We ran DFT-LDA on Al2InAs3 (Cmc21) and found that its me* is 0.08 m0. When Rb4HfTe4 (I-42m) is calculated with r2SCAN meta-GGA, the me* is 0.96 m0. When the sodium lithium tantalum sulfide NaLiTa2S4 (P-3m1) is calculated with mBEEF, the me* is 0.57 m0. When the lead mercury selenide PbHg4Se5 (Imm2) is calculated with HISS, the me* is 0.57 m0. We ran DFT (PBEsol) on Ba4Te3Se (Im-3m) and found that its me* is 0.24 m0. We ran HSE06+D3 on the zirconium titanium sulfide ZrTiS4 (P2/m) and found that its me* is 0.58 m0. We ran DFT (PBEsol) on Sc2GaF9 (P-3m1) (remark: doubtful: two programs disagree under PBEsol) and found that its me* is 3.96 m0. When Zn5SSe4 (I-4) is calculated with AK13, the me* is 0.22 m0.